With r²SCAN with HSE06 band edges, we obtain for a substitutional Co impurity at the Ge site (Co_Ge) in zincblende Ge0.5Si0.5 (remark: less sure for a partly filled d or f shell; a charge may not be stable; this method missed its lab check) a (+/0) CTL above the VBM of 0.07 eV, a (+/0) CTL below the CBM of 1.03 eV, a (-/2-) CTL above the VBM of 0.94 eV and a (-/2-) CTL below the CBM of 0.15 eV.
With r²SCAN with HSE06 band edges, we obtain for Sn on Cu's site in Cu2O [Pn-3m] (remark: spin-orbit coupling matters here, and is left out; the carriers probably lie mostly on the host's atoms) a (+/0) CTL above the VBM of 1.49 eV and a (+/0) CTL below the CBM of 0.54 eV.
With dielectric-dependent range-separated hybrid r²SCAN, we obtain for a single-atom O adsorbate on free-standing puckered GeSe monolayer (remark: the same atoms are lower as another defect; no stable state was found at the charge between them; an unsure charge correction; a charge is only barely stable; such values missed their lab check) a (2+/0) CTL above the VBM of 0.03 eV, a (2+/0) CTL below the CBM of 2.63 eV and an ε(+2/0) vs. vacuum of -5.49 eV.
With DD-RSH-CAM, we obtain for a substitutional Se impurity at the Ge site (Se_Ge) in ordered Ge0.25Si0.75 [P-4m2] (ordered phase of the alloy) (remark: a less sure level; may be too deep; a charge may not be stable; this method missed its lab check) a (+/0) CTL above the VBM of 0.55 eV and a (+/0) CTL below the CBM of 0.35 eV.
Calculations on interstitial B in diamond cubic Si [Fd-3m] (net spin 0 μB at charge +1 and 1 μB at charge 0) with HSE06 (remark: one charge is never the lowest (negative U)) yield a (+/0) CTL above the VBM of 0.98 eV and a (+/0) CTL below the CBM of 0.16 eV. Experiment gives Si (Fd-3m) a defect level below the conduction band of 0.13 eV (single crystal, for B, donor, (0/+), interstitial boron, negative-U centre, electron-irradiated, DLTS and ESR) and a defect level below the conduction band of 0.13 eV (for B, interstitial, donor, (0/+), negative U).
Calculations on a substitutional N impurity at the O site (N_O) in ordered Hf0.5Zr0.5O2 [P2_1] (chemically ordered alloy, host site 2a with 2 Zr/1 Hf/1 O coordination, d_avg = 2.21 Å) with r²SCAN with HSE06 band edges (remark: the host's gap may be too narrow; this method missed its lab check) yield a (4+/3+) CTL above the VBM of 0.89 eV, a (4+/3+) CTL below the CBM of 4.81 eV, a (0/-) CTL above the VBM of 2.19 eV and a (0/-) CTL below the CBM of 3.52 eV.
With DD-RSH-CAM, we obtain for a substitutional As impurity at the O site (As_O) in bixbyite In2O3 (remark: the host's gap may be too wide; this method missed its lab check) a (3+/+) CTL above the VBM of 2.82 eV and a (3+/+) CTL below the CBM of 0.86 eV.
Calculations on Re on W's site beside a vacancy of Se in free-standing monolayer 2H-WSe2 with r²SCAN+rVV10 (remark: such values missed their lab check) yield a (+/0) CTL above the VBM of 0.28 eV, a (+/0) CTL below the CBM of 1.42 eV, an ε(+1/0) vs. vacuum of -5.06 eV, a (0/-) CTL above the VBM of 1.40 eV, a (0/-) CTL below the CBM of 0.30 eV and an ε(0/-1) vs. vacuum of -3.95 eV.
With r²SCAN with HSE06 band edges, we obtain for As on N's site in BN [F-43m] (remark: the host's gap may be too narrow) a (2+/+) CTL above the VBM of 0.33 eV, a (2+/+) CTL below the CBM of 5.46 eV, a (+/0) CTL above the VBM of 1.08 eV and a (+/0) CTL below the CBM of 4.71 eV.
Calculations on Ni on Ge's site in diamond-cubic Ge [Fd-3m] (net spin 2 μB at charge 0 and 1 μB at charge -1) with HSE06 (remark: the spin is unsure) yield a (0/-) CTL above the VBM of 0.12 eV and a (0/-) CTL below the CBM of 0.67 eV. Experiment gives Ge (Fd-3m) a defect level above the valence band of 0.23 eV (for Ni, acceptor, 0/-, substitutional) and a defect level below the conduction band of 0.3 eV (for Ni, acceptor, upper level).
Calculations on a substitutional Sn impurity at the Cd site (Sn_Cd) in wurtzite CdS with HSE06 (remark: a charge may not be stable) yield a (2+/+) CTL above the VBM of 1.46 eV, a (2+/+) CTL below the CBM of 0.77 eV, a (+/0) CTL above the VBM of 1.53 eV and a (+/0) CTL below the CBM of 0.70 eV.
Calculations on a substitutional C impurity at the O site (C_O) in cubic O3Y2 with r²SCAN with HSE06 band edges (remark: the host's gap may be too narrow) yield a (2+/0) CTL above the VBM of 2.97 eV, a (2+/0) CTL below the CBM of 2.69 eV, a (0/-) CTL above the VBM of 3.42 eV, a (0/-) CTL below the CBM of 2.23 eV, a (-/2-) CTL above the VBM of 4.20 eV and a (-/2-) CTL below the CBM of 1.45 eV.